ScAl2Te4 (space group Imma) was studied in BEEF-vdW, where its DOS within ~0.4 eV of EF equals 0.403 states/eV per atom.
Neutral Va_Nb in Ta2NbSb (space group P42/mmc) (32-atom supercell) was studied in rev-vdW-DF2, where its DOS within ~0.4 eV of EF equals 0.634 states/eV per atom.
Within DFT (PBEsol), TiAl3Ir4Co16 (space group P-43m) is found to have a DOS within ~0.4 eV of EF of 1.235 states/eV per atom, a spin polarisation near the Fermi level of -56.94 %, a max. atomic spin moment ms of 1.531 μ_B and an excess enthalpy over a mechanical mixture of F-43m TiIrCo4 and F-43m AlIrCo4 of 0.576 meV atom⁻¹.
Neutral Va_Pd in Ba4PdZn3 (space group Pmm2) (32-atom supercell) was studied in r²SCAN+SOC, where its DOS within ~0.4 eV of EF equals 0.885 states/eV per atom.
Within DFT (PBEsol), D022 NbAl3 (space group I4/mmm) is found to have a DOS within ~0.4 eV of EF of 0.173 states/eV per atom.
Ti substituting for Mn in Mn2Pt9Sn (space group P4/mmm) (1 in 4) was studied in DFT (PBEsol), where its DOS within ~0.4 eV of EF equals 0.686 states/eV per atom, its spin polarisation near the Fermi level equals 28.06 %, its net spin magnetization integrated over the cell equals 13.12 μ_B and its max. atomic spin moment ms equals 3.842 μ_B.
Within HSE06 hybrid DFT, neutral Au_Ag in Au4AgCu2 (space group Pbam) (28-atom supercell) is found to have a DOS within ~0.4 eV of EF of 0.257 states/eV per atom.
Within r2SCAN meta-GGA, neutral Pd_Ni (11-fold site) in Zr3PdNi3As4 (space group Pm) (33-atom supercell) is found to have a DOS within ~0.4 eV of EF of 0.336 states/eV per atom.
Experiment gives MnCo2Si (Fm-3m) an ordered moment of 3.57 μB (Heusler, for Mn). full-Heusler MnCo2Si was studied in r2SCAN meta-GGA, where its DOS within ~0.4 eV of EF equals 0.308 states/eV per atom and its max. atomic spin moment ms equals 3.150 μ_B.
Within r2SCAN meta-GGA, HfNiCuIn (space group P-3m1) is found to have a DOS within ~0.4 eV of EF of 0.479 states/eV per atom.
La2MnAu3Ge4 (space group P-4m2) was studied in DFT (PBEsol), where its DOS within ~0.4 eV of EF equals 0.479 states/eV per atom, its spin polarisation near the Fermi level equals -22.34 % and its max. atomic spin moment ms equals 3.539 μ_B.
Within vdW-DF3-opt2, neutral O_i in Ti5NbAl6 (space group Immm) (36-atom supercell) is found to have a DOS within ~0.4 eV of EF of 0.745 states/eV per atom.